Simulation summary

HISS run on interstitial O near the a-HfO2/a-InGa3Zn2O8 interface, 2.5 Å from interface 1 inside amorphous HfO2, coordinated by 2 Hf + 1 O in the +2 charge state and by 3 Hf + 1 Zn in the -2 state (remark: one site in one model; shallow levels aren't counted; includes a wider rearrangement of the stack; the defect moves or rebonds away from this site; its depth differs with its charge) finished: stable charge state at the a-InGa3Zn2O8 VBM = 2 e, stable charge state with the Fermi level at the conduction band minimum of a-InGa3Zn2O8 = -2 e
r2SCAN on r2SCAN+rVV10 geometries run on a free-standing (-111) film of 6 cation layers cut from monoclinic (P21/c) Hf0.5Zr0.5O2, Hf and Zr in alternate planes, bare, doped with 2 Dy for Hf and 1 O vacancy per 44 Å² cell, dopants in the middle layers (remark: not checked against measurements) finished: Dy solution energy with bixbyite Dy2O3 as the Dy source and monoclinic HfO2 as the sink = 0.709 eV per Dy, absolute value of the change in the vacuum potential jump on dopant incorporation = 0.16 eV